DFT results

Calculations on a neutral P-on-As antisite (next to 2 Nb and 4 Ta) in monoclinic Ta2Nb4As3P3 (#8) (36-atom host supercell) with r²SCAN yield a density of states within about 0.4 eV of the Fermi energy of 0.227 states/eV per atom. Calculations on a neutral Ag-on-Cu antisite in orthorhombic Ba4Ag3Cu (#25) (32-atom host supercell) with GGA-PBEsol yield a density of states within about 0.4 eV of the Fermi energy of 0.749 states/eV per atom. With r²SCAN, we obtain for a neutral Ga-on-Ni antisite in SrMgNiGa (R3m) (32-atom cell) a density of states within about 0.4 eV of the Fermi energy of 0.584 states/eV per atom. Calculations on a neutral vacancy on the Ca sublattice in tetragonal Ca2ZnNSb (#123) (30-atom host supercell) with MGGAC yield a density of states within about 0.4 eV of the Fermi energy of 0.181 states/eV per atom. With r²SCAN, we obtain for Bi on the Si site in cubic MnFe2Si (#225) (site fraction 1/8) (remark: doubtful: the cells may be in different spin or electronic states, so their differences needn't come from the stated change) a density of states within about 0.4 eV of the Fermi energy of 0.630 states/eV per atom, a spin polarization P close to the Fermi level of 80.51 %, a net μ_spin per cell of 25 μB and a highest spin moment of any atom of 3.010 μB. Calculations on Ga on the As site in tetragonal HfCo4As2 (#136) (site fraction 1/8) with r²SCAN yield a density of states within about 0.4 eV of the Fermi energy of 0.608 states/eV per atom, a spin polarization P close to the Fermi level of -37.34 %, a net μ_spin per cell of 22.67 μB and a highest spin moment of any atom of 1.547 μB. With GAM, we obtain for trigonal Ti4CuAl3 (#156) a density of states within about 0.4 eV of the Fermi energy of 0.912 states/eV per atom. With HSE, we obtain for a neutral vacancy on the O sublattice (next to 1 Mg, 2 Rh and 1 Zn) in rhombohedral MgRh3Zn2O8 (#166) (28-atom host supercell) (remark: doubtful: the run may have ended in a false, metastable or unconverged electronic or spin state) a density of states within about 0.4 eV of the Fermi energy of 0.235 states/eV per atom.